Calculated properties

r2SCAN gives a rhombohedral RuPtAl<sub>4</sub>(11-20) slab (space group R-3m) (d<sub>slab</sub> = 4.1 Å) a D(E) averaged from about 0.2 eV below to about 0.2 eV above E<sub>F</sub> of 0.611 states/eV per atom.
SG4 gives the (100) surface of IrCu3 (space group P4/nmm) (4.0 Å film) a work function φ of 4.56 eV.
PBEsol gives Mn-site Ni in monoclinic MnAu<sub>7</sub> (space group C2/m) (site fraction 1/4) an energy of substitution of 0.44 eV.
r2SCAN predicts that Ir substituting for Si in ZrNi2Si2 (space group I4/mmm) (1 in 10) has an energy of substitution of 1.81 eV.